formula  space group  case  theory  remark  result
CaLaCo4Ge4  P4/mmm  -  PET-OMat-S (machine-learned potential)  without LO-TO splitting  highest zone-center phonon frequency 283 cm-1
ordered Sr0.5Ca1.5IrAgN  Pmna, No. 53  -  PET-MAD-S 1.6 (machine-learned potential)  -  bulk modulus 75 GPa
Gd2PtAl4Si2  I4/mmm, No. 139  -  DFT (r2SCAN)  -  density of states within about 0.2 eV of the Fermi level 0.350 states/eV per atom; spin polarisation near the Fermi level -7.11 %; largest spin moment on one atom 6.846 μB
Ru2TaVO8  Imm2, No. 44  -  DFT (r2SCAN)  -  volume 11 Å³/atom
FeB4  Pnnm  +2% uniaxial strain along [010]  DFT (r2SCAN)  -  longest distance from Fe to its first shell of neighbours 2.223 Å; mean transverse strain -0.509 %
AgSe2O5  C2/c, No. 15  -4.5% biaxial strain in the (001) plane  optPBE-vdW  -  calculated band gap 0.0 eV
BeMn3Te4  P-4m2, No. 115  +2.25% uniaxial strain along [110]  DFT (r2SCAN)  -  mean electron effective mass 2.40 m_e
TlTaF8  Amm2, No. 38  -  SCAN  -  onset of strong absorption (10 per μm) 4.387 eV; reflectance at 589 nm 7.391 %; refractive index at 589 nm 1.747; extinction coefficient at 589 nm 0.000; refractive index at 193 nm 1.697; extinction coefficient at 193 nm 0.287